aluminum- and antimony-doped TiO2 anatase (1 Al and 1 Sb in place of titanium in 16 formula units), zero-stress geometry, most favorable configuration found, SG Pmm2, directions from the ideal anatase cell, a ≤ b by DFT (PBEsol) (remark: not checked against measurements) -> length of lattice vector a 3.770 Å, cell length b 3.772 Å, unit-cell edge length c 9.598 Å, volume per formula unit 34.11 Å³
the reaction CH2NH2* → CH2NH* + H* on Sc/Si-terminated ScSi(010) (axes c < a < b) by rev-vdW-DF2 (remark: not checked against measurements) -> ΔE of reaction with adsorbates at infinite separation -0.06 eV
wurtzite-structure GaN with 18.8% cation-site occupancy by zirconium and 6.25% charge-compensating metal-site vacancies, cell relaxed to zero stress, single Ga36Zr9N48 SQS, all units switched together via the layered hexagonal phase by DFT-LDA (remark: the same calculation in r2SCAN+rVV10 missed its lab check; includes an atom's hop to another site; real films switch at far lower fields) -> homogeneous-switching coercive field from the path's steepest slope, forward 39.8 MV/cm, intrinsic switching field from the maximum slope of the energy path, backward 26.8 MV/cm
Si3Ge (P-4m2) with P on 3.12% of the Ge sites (3.8×10²⁰ cm⁻³), ordered alloy, periodic array of neutral dopants, at the undoped r2SCAN lattice, no spin-orbit coupling by HSE06 on r2SCAN geometries (remark: this method missed its lab check; the sampled k-points may miss some valleys) -> Drude effective mass of the pure host with as many conduction electrons on a homogeneous positive background 0.419 m_e, unscreened plasma energy ħω_p of the undoped host at the same electron density in jellium 1.11 eV
AlMe2Cl adsorbed on β-Si3N4(0001) with 6.0 OH and 6.0 NH per nm², adsorbed as the whole molecule, 0.67 per square nanometre by r2SCAN+rVV10 (remark: not checked against measurements; the surface is metastable, as it has a lower form; a bond of the surface opens) -> ΔE_ads relative to ½ [Al(CH3)2Cl]2(g) -0.88 eV
amorphous InGaZnO4 of low density (5.53 g/cm³), O atom (bonded to 1 In, 1 Ga and 1 Zn; 3.92 Å from the defect) at interstitial H (charge -1; as H on metal; nearest metals Ga at 1.6 Å, Zn at 2.0 Å, Ga at 2.6 Å, Zn at 3.1 Å and In at 3.2 Å) by HSE06 on r2SCAN geometries (remark: such values missed their lab check; a learned potential made the glass; usually not the lowest form at this charge) -> NQCC C_Q for ¹⁷O 5.07 MHz
interstitial Ag in amorphous W2N, atom relaxed after insertion at the largest voids, unweighted mean over sites by r2SCAN meta-GGA (remark: this method missed its lab check; a learned potential made the glass; other atoms move most in some hops; the glass settled further at some sites; single hops understate the barrier to diffusion) -> min Em (single hop) 1.85 eV, transition-state solution energy for the easiest hop, relative to bulk silver 3.28 eV
39° (2 -1 2)/(3 -7 14) asymmetric grain boundary in C11b WSi2 by r2SCAN + Landauer transport (remark: this method missed its lab check on pure metals' clean boundaries; a lower structure may exist; sensitive to the cell, as the crystal has few channels) -> ASR (area-specific resistance) 13.5 fΩ m², mean electron reflection probability for incidence from the (2 -1 2) grain 65.6 %, mean electron reflection probability for incidence from the (3 -7 14) grain 67.7 %, Landauer conductance per unit area 0.04937 ×10¹⁵ S/m²
As + Hg system (two neutral atoms in free space), for the lowest-energy unrestricted determinant found by scalar-relativistic r2SCAN -> net number of unpaired electrons at 0.9 Å 1, net number of unpaired electrons at 1 Å 1, net number of unpaired electrons at 1.1 Å 1, net number of unpaired electrons at 1.2 Å 1, net number of unpaired electrons at 1.3 Å 1, net number of unpaired electrons at 1.4 Å 1
the gas-phase dissociative electron attachment e⁻ + SnH3(NEt2) → SnH2(NEt2)⁻ + H by PBE0-D3(BJ)//ωB97X-D3(BJ) (remark: not checked against measurements) -> 0 K thermochemical limit for the reaction 1.07 eV
H-terminated Si(001)-(2×1) apart from the reaction site, with one Sb atom in the nearest equivalent top-layer site not bonded to the reaction site, reaction Cl* + H* → HCl(g) (recombinative desorption) at the two atoms of one dimer (Si-Cl and Si-H), Sb site unoccupied by H, 2.36 nm² periodic cell by HSE06-D3(BJ)//r2SCAN+rVV10 (remark: r2SCAN+rVV10 missed its lab check on barriers; the saddle may be that of another motion) -> barrier height 2.72 eV, reverse activation barrier measured from the adsorbed final state 0.04 eV, overall energy barrier including desorption (largest rise from any state to a later one) 3.03 eV
capacitor stack at 0 V (film: wurtzite Al0.86Sc0.14N (0001), both electrodes: Ru (0001)), 8 cation layers thick, ordered alloy with zigzag minority-cation chains, hcp Ru strained to match the film, single domain, abrupt interfaces by RPBE on r2SCAN+rVV10 geometries (remark: the same calculation in HSE06 missed its lab check) -> Φn (P pointing away from the interface) 1.70 eV, Φn (P pointing toward the interface) 2.01 eV, hole barrier height for polarization directed away from the interface 1.82 eV, φBp at the interface where P points from the film into the electrode 1.51 eV
hydroxylated monoclinic ZrO2(-111) with 4.5 bridging OH nm⁻², reaction C6H11O* + H2 → C6H12O + H* at a full inhibitor layer of 3-hexyne (bound by hexyne + H* → C6H11*; 3.0 per nm²), 1.33 nm² supercell by r2SCAN+rVV10 (remark: this method missed its lab check on layers' densities and losses; a higher saddle may lie on the way) -> activation barrier relative to the adsorbed state 1.33 eV, TS energy relative to separated reactants 1.25 eV
monoclinic P21/c Hf0.5Zr0.5O2 doped with 6.25% Ge on the cation sites, σ = 0, single SQS configuration, Hf15Zr15Ge2O64 by DFT-LDA -> mean static relative permittivity at constant strain 18.5, smallest principal component of the clamped static dielectric tensor 15.4, ε2^S (static, ε1^S ≤ ε2^S ≤ ε3^S, principal values) 19.0, maximum principal value of the clamped static dielectric tensor (constant strain) 21.0
non-crystalline In–Ga–Zn oxide with [In]:[Ga]:[Zn] = 1:4:1, Ga atom (bonded to 4 O; 3.35 Å from the defect) at an O vacancy holding one H (charge -1; as H on metal; the missing O was bonded to 1 In and 2 Ga; nearest metals Ga at 1.5 Å, In at 1.6 Å, Ga at 2.3 Å, Ga at 3.3 Å and Zn at 3.6 Å) by r2SCAN meta-GGA (remark: not checked against measurements; a learned potential made the glass; metals trap two of the electrons, and in HSE06 such forms are almost never as stable as charge +1; without the cell's charged background, about 0.2 eV higher per unit of positive charge; with the core hole its sign may differ) -> initial-state Ga 1s core-level binding energy shift relative to the Ga average in the defect-free film 0.19 eV, defect-induced initial-state shift in the Ga 1s binding energy of the same atom -0.11 eV
the gas-phase dissociative electron attachment e⁻ + Mo(tBu)Cl5 → MoCl5⁻ + tBu by ωB97M-V//ωB97X-D3(BJ) (remark: not checked against measurements; far from the other functionals; the neutral has a lower form) -> 0 K thermochemical limit for the reaction -4.32 eV